Calculated properties

crystal & symmetry & method & heat capacity per unit mass at constant volume and 298 K [J g⁻¹ K⁻¹] \\
\hline
SrPtTeO6 & P312 & r2SCAN & 0.327 \\
SrRh2(P2O7)2 & P-1 & r2SCAN & 0.520 \\
SrZnB2O5 & C2 & r2SCAN & 0.568 \\
CH5FO4PSc & P212121 & r2SCAN+rVV10 & 0.978 \\